DFT results

formula, symmetry, case, method, theoretical band-gap energy [eV]
SnAl2MgO6, P-3m1, pressurized to 1.5 GPa, PBEsol+D3, 0.00